SevenNet-l3i5 (machine-learned potential) predicts that C3Nb2Ti [C2/m, No. 12] has a G_H of 174.5 GPa, a polycrystalline Young's modulus (Hill) of 433.6 GPa, a Poisson's ratio ν_H in the Hill approximation of 0.242, a polycrystalline longitudinal sound velocity of 8.707 km s⁻¹, a polycrystalline shear wave velocity of 5.078 km s⁻¹ and an elastic Debye temperature θ_D of 753.3 K.
SevenNet-0 (machine-learned potential) predicts that NaHfZr2O6 [Cm] has a G_H of 41.48 GPa, a polycrystalline Young's modulus (Hill) of 112.0 GPa, a frequency of the highest optical mode at Γ in the computed cell of 484.7 1/cm, a Poisson's ratio ν_H in the Hill approximation of 0.350, a polycrystalline longitudinal sound velocity of 5.477 km s⁻¹ and a polycrystalline shear wave velocity of 2.633 km s⁻¹.
r²SCAN predicts that C3Lu2N6 [R32, No. 155] has a G_H of 27.13 GPa, a polycrystalline Young's modulus (Hill) of 73.88 GPa, an elastic stiffness constant C11 of 89.02 GPa, an elastic stiffness constant C12 of 57.20 GPa, an elastic stiffness constant C13 of 87.50 GPa and an elastic stiffness constant C33 of 309.4 GPa.
PET-MAD-S 1.6 (machine-learned potential) predicts that Zr3Ti2NbN6 [P3m1] has a G_H of 129.8 GPa, a polycrystalline Young's modulus (Hill) of 327.8 GPa, an elastic stiffness constant C11 of 382.1 GPa, an elastic stiffness constant C12 of 124.8 GPa, an elastic stiffness constant C13 of 173.9 GPa and an elastic stiffness constant C33 of 368.0 GPa.
PET-OMat-S (machine-learned potential) predicts that Ba3Mg4Sb6Zn2 [P31m, No. 157] has a G_H of 21.14 GPa, a polycrystalline Young's modulus (Hill) of 53.06 GPa, a frequency of the highest optical mode at Γ in the computed cell of 238.7 1/cm, an enthalpy of mixing ΔH_mix from the P-3m1 end members BaZn2Sb2 and BaMg2Sb2 of 4.996 meV/atom, a Poisson's ratio ν_H in the Hill approximation of 0.255 and a polycrystalline longitudinal sound velocity of 3.688 km s⁻¹.
optPBE-vdW predicts that ISiTe [C2/m, No. 12] has a G_H of 7.96 GPa, a polycrystalline Young's modulus (Hill) of 20.04 GPa and a Poisson's ratio ν_H in the Hill approximation of 0.259.
rVV10 predicts that MgO4Sn3 [C2/m, No. 12] has a G_H of 17.38 GPa, a polycrystalline Young's modulus (Hill) of 44.61 GPa and a Poisson's ratio ν_H in the Hill approximation of 0.283.
SevenNet-l3i5 (machine-learned potential) gives CoGe2Nb2Pt [Pmc21, No. 26] a G_H of 62.54 GPa, a polycrystalline Young's modulus (Hill) of 169.3 GPa, a frequency of the highest optical mode at Γ in the computed cell of 272.4 1/cm, an enthalpy of mixing ΔH_mix from the Pnma end members NbCoGe and NbPtGe of 2.947 meV/atom, a Poisson's ratio ν_H in the Hill approximation of 0.353 and a polycrystalline longitudinal sound velocity of 5.104 km s⁻¹.
PET-MAD-S 1.6 (machine-learned potential) gives As3Fr8Pd4Sb [Imm2, No. 44] a G_H of 6.21 GPa, a polycrystalline Young's modulus (Hill) of 17.02 GPa, a frequency of the highest optical mode at Γ in the computed cell of 245.4 1/cm, an enthalpy of mixing ΔH_mix from the Amm2 end members Fr2PdAs and Fr2PdSb of -1.945 meV/atom, a Poisson's ratio ν_H in the Hill approximation of 0.371 and a polycrystalline longitudinal sound velocity of 2.064 km s⁻¹.
MACE-MPA-0 (machine-learned potential) predicts that Sr4SnSiO8 [F222] has a G_H of 30.33 GPa, a polycrystalline Young's modulus (Hill) of 80.64 GPa, a frequency of the highest optical mode at Γ in the computed cell of 833.5 1/cm, an enthalpy of mixing ΔH_mix from the Fddd end members Sr2SiO4 and Sr2SnO4 of 16.50 meV/atom, a Poisson's ratio ν_H in the Hill approximation of 0.329 and a polycrystalline longitudinal sound velocity of 5.227 km s⁻¹.
MACE-MPA-0 (machine-learned potential) predicts that Cl4Sr [P-1, No. 2] has a G_H of 6.59 GPa, a polycrystalline Young's modulus (Hill) of 17.20 GPa, a Poisson's ratio ν_H in the Hill approximation of 0.306, a polycrystalline longitudinal sound velocity of 3.200 km s⁻¹, a polycrystalline shear wave velocity of 1.692 km s⁻¹ and an elastic Debye temperature θ_D of 175.3 K.
PET-OMat-S (machine-learned potential) predicts that Ir9Nb2Rh [P4/mmm, No. 123] has a G_H of 188.9 GPa, a polycrystalline Young's modulus (Hill) of 470.1 GPa, an elastic stiffness constant C11 of 490.6 GPa, an elastic stiffness constant C12 of 212.9 GPa, an elastic stiffness constant C13 of 212.8 GPa and an elastic stiffness constant C33 of 498.2 GPa.